compound	case	method	remark	inter-sample standard deviation of the lowest formation energy plus the long-range migration barrier, charge state +1 [eV]
H at an interstitial site in amorphous In-Ga-Zn oxide (In:Ga:Zn = 1:1:4 at. ratio)	E_F − E_CBM = 0, Δμ = 0 with respect to ½H2	HSE06 (relaxed in HSE06)	a learned potential made the glass; the activation energy is too high, to judge by measurements	0.11